Crystal, Space group, Case, Theory, Remark, Result
CdHgZnSe3, "Imm2, no. 44", -, LDA, -, volume 25.7 A^3/atom
Y2SeO5, Aem2, -, HSE06+D3(BJ), -, electron effective mass 1.68 mₑ
ordered AlAs0.25P0.75, "Amm2, no. 38", -, PBEsol, -, directionally averaged hole effective mass (harmonic mean) 0.313 mₑ; G_H 44.35 GPa; Young's modulus (Voigt–Reuss–Hill average) 113.0 GPa; Poisson's ratio from the Hill-averaged bulk and shear moduli 0.273; estimated Vickers hardness (empirical correlation) 6.697 GPa
Hf2ZrS4Se2, Cm, -, rVV10, -, computed bandgap 0.74 eV
ordered Mg0.5Hg0.5O, "R-3m, no. 166", P = 8 GPa, HSE06, doubtful: two programs disagree under PBEsol, mean nearest-neighbour (NN) spacing 1.990 angstrom
Cu8SF6, "R-3, no. 148", -, AK13, -, directionally averaged hole effective mass (harmonic mean) 2.054 mₑ
BaZnS2O8, "R-3, no. 148", -, MACE-MPA-0 (machine-learned potential), -, c44 27.56 GPa; Poisson's ratio from the Hill-averaged bulk and shear moduli 0.266; longitudinal sound velocity v_l (polycrystalline) 4.766 km s⁻¹; polycrystalline transverse sound velocity 2.692 km s⁻¹; Θ_D (elastic) 375.8 K
GeMg4SeTe4, I4/mmm, at 4 GPa, PBEsol0, -, computed minimum direct band gap 1.788 eV
LaAgCdSb2, "P3m1, no. 156", P = 4 GPa, HSE06, -, min. optical phonon freq. at Γ (imag. as negative) 50.43 cm⁻¹
Ta3Mn3Ir3Al2Tl, Imm2, -0.75% biaxial strain in the (001) plane, r2SCAN, -, volume 14.5 A^3/atom
ordered Mg0.8Cd0.2Se, "R3m, no. 160", -, TM, -, volume 26.4 A^3/atom
elpasolite Cs2KCuF6, -, -, G0W0+BSE, -, binding energy of the lowest zero-momentum exciton 4.912 eV; energy of the first bright exciton 4.691 eV
La4Ni2Zn2BC, "I4/mmm, no. 139", -, r2SCAN, doubtful: the cell and its end members may not have kept one structure, alloy formation enthalpy from the P4/mmm parent compounds La2NiZnC and La2NiZnB -10.53 meV/atom
BaLaAuGa, F-43m, -, r2SCAN, -, min. optical phonon freq. at Γ (imag. as negative) 48.03 cm⁻¹
Ti3Ir2NiAl3, P-62m, -, LDA, -, volume 14.2 A^3/atom
Cu2CdSnSe2S2, "Fmm2, no. 42", -, MACE-MPA-0 (machine-learned potential), -, polycrystalline transverse sound velocity 1.919 km s⁻¹; Θ_D (elastic) 224.2 K
KSrI3, "Cmcm, no. 63", -, r2SCAN, -, enthalpy of formation -2.01 eV atom⁻¹
Cd2SrWO6, C2/m, -, HSE06, without LO-TO splitting, top zone-centre optical mode 825 cm⁻¹
CrB-type niobium monoboride, -, "+1.6% (001) biaxial strain, out-of-plane dimension fixed", HSE06, without LO-TO splitting, top zone-centre optical mode 607 cm⁻¹
CsNa2Bi, Pmmn, at 6 GPa, PET-OMAD-S (machine-learned potential), doubtful: the result may have an error that comes from the set-up or the analysis; without LO-TO splitting, top zone-centre optical mode 170 cm⁻¹
Ba3LaO4, "C2/m, no. 12", -, PBEsol, -, compression modulus 86 GPa
Y2SiTe, "I41/amd, no. 141", -, SCAN+rVV10, -, mean density of states in a window of roughly ±0.2 eV centred on E_F 0.135 states/eV per atom
CdSn2Se3, "P-3m1, no. 164", -, MACE-MPA-0 (machine-learned potential), -, volume 26.4 A^3/atom
Ca2SF2, "P-3m1, no. 164", shear strain of +3% between the [0001] and [1-100] directions, AM05, without LO-TO splitting, top zone-centre optical mode 330 cm⁻¹
B2PSb, "R3m, no. 160", P = 4 GPa, r2SCAN, -, "min. optical phonon freq. at Γ (imag. as negative) 154.8 cm⁻¹; lattice thermal conductivity at 300 K, averaged over x, y and z 179.9 W/m·K; in-plane (⊥ c) lattice thermal conductivity at 300 K 197.2 W/m·K; lattice thermal conductivity in the c direction at 300 K 145.4 W/m·K; κ_l,avg (300 K, no isotope scattering) 226.4 W/m·K"
Li2PbGeS3Se, "Cm, no. 8", biaxially strained by +1% in the (010) plane, r2SCAN, -, unit cell dimension a 8.091 angstrom; b-axis length 9.181 angstrom; cell parameter along the c axis 6.199 angstrom; mass density 4.407 g/cc; mean nearest-neighbour (NN) spacing 2.377 angstrom; shortest Li nearest-neighbour distance 2.434 angstrom
Bi2Te3-type In2Te3, R-3m, +3% uniaxial strain along [11-20], rVV10, -, mean density of states in a window of roughly ±0.2 eV centred on E_F 0.337 states/eV per atom; total energy per atom referenced to zero strain 3.876 meV/atom; uniaxial stress (tension positive) 1.250 GPa
CdGaSbSe, R3m, -, PBEsol, -, min. optical phonon freq. at Γ (imag. as negative) 38.00 cm⁻¹
CaCuO2, "P4/mmm, no. 123", uniaxially strained by +1.5% along [110], PBEsol, -, min. optical phonon freq. at Γ (imag. as negative) 115.9 cm⁻¹
TiPtSe4, "P-3m1, no. 164", -, LDA, -, mean density of states in a window of roughly ±0.2 eV centred on E_F 0.312 states/eV per atom
Rh3Zn, Pmmm, -, r²SCAN+SOC, -, mean density of states in a window of roughly ±0.2 eV centred on E_F 1.055 states/eV per atom; ⟨v_F⟩ 2.877 10⁵ m/s
MgHgZn2Se4, "R3m, no. 160", -, PET-OMat-S (machine-learned potential), without LO-TO splitting, top zone-centre optical mode 292 cm⁻¹